First-principles data

Calculations on Ba2MnPb2 in Ibam with r²SCAN yield an energy of formation of -0.49 eV per atom. With rev-vdW-DF2, we obtain for (BrCl)(Cl2)(ICl3) in P1 a density of 2.94 g/cm³. With r2SCAN with independent particles and HSE06's gap, where absorption reaches 1 per μm, we obtain for BaYCuS3 in Cmcm (gap: HSE06, wavelength: 589, thickness: 500) (remark: by direct transitions alone, 0.64 eV above the indirect gap) a photon energy at which absorption reaches 1 per μm of 2.75 eV. Calculations on Mg2FeOsO6 in R3 with r²SCAN yield a largest atomic moment of 3.81 μB, a magnetisation of 0.22 T and a lead of parallel spins over the best other order of 4 meV per magnetic atom.